[DFT (PBE)] In3GaTe2Se2 [F222], (100) plane strained biaxially by +1.5%, remaining dimensions unchanged: E(ε) − E(0) = 1.320 meV per atom, avg. in-plane stress (+ = tension) = 0.642 GPa
[PW91] Cs3Rb [Fm-3m], +1% biaxial strain in the (111) plane: volume = 82.0 Å^3/atom
[DFT (PBE)] AlB2-type HfB2 [P6/mmm] (remark: without LO-TO splitting): highest optical phonon frequency at Γ = 801 cm⁻¹
[DFT (PBE)] Fe2Co3Pt3 [P-4m2]: formation energy from the elements = -0.13 eV atom⁻¹